Computed values

According to r2SCAN, CrFe5Cu2 (I4/mmm) (remark: doubtful) has a density of 7.906 g/cm³, a mean distance to the nearest neighbour of 2.498 Å, a lattice constant a of 3.533 Å, a lattice constant c of 15.42 Å and a mean distance from the Fe site to its 12 nearest neighbours of 2.580 Å.
According to rSCAN, SrMg2Au2Al2 (R-3m) (remark: doubtful: it includes the strain energy of another functional's geometry) has a formation energy of -0.5 eV/atom.
According to r2SCAN+rVV10, C6H12N2PdS4 (P-1) (at p = 3 GPa) has a hole mass (harmonic mean over directions) of 2.213 m_e.
At the vdW-DF3-opt2 level, WNi4 (I4/m) (+2.4% uniaxial strain along [110]) shows a density of states within about 0.2 eV of the Fermi level of 0.901 states/eV per atom.
According to B1WC, SrTiIrAl (F-43m) (remark: without LO-TO splitting) has a highest zone-center phonon frequency of 286 cm-1.
At the PBEsol level, Cu2MnSiSSe3 (Cm) (remark: doubtful) shows a mean electron effective mass of 1.84 m_e.
At the PET-OMat-S (machine-learned potential) level, PbSn2ZnS4 (P2/m) shows a volume of 24 Å³/atom.
According to WC, Ag2CuIn2 (C2/m) (+1.5% (010) biaxial strain) has a density of states within about 0.2 eV of the Fermi level of 0.309 states/eV per atom.
At the r2SCAN level, MgCu8 (I4/mmm) (in the unit cell of MgZn8) shows a density of states within about 0.2 eV of the Fermi level of 0.333 states/eV per atom.
At the HISS level, Sm2CrMoO8 (I-4m2) (+3% uniaxial strain along [001]) shows a largest spin moment on one atom of 4.919 μB.
According to r2SCAN, La3Cu3Sb4 (I-43d) (+1.5% biaxial strain in the (110) plane, other dimensions held) has a median energy of the optical transitions of 2.369 eV, an energy relative to the unstrained cell of 5.631 meV/atom and a mean in-plane stress, positive in tension of 2.468 GPa.
At the PBEsol level, full-Heusler TiFe2Ge shows a shear modulus (Hill average) of 137.5 GPa, a Young's modulus (Hill average) of 345.2 GPa, an elastic constant C11 of 416.6 GPa, an elastic constant C12 of 144.8 GPa, an elastic constant C44 of 138.5 GPa and a Poisson's ratio (Hill average) of 0.256.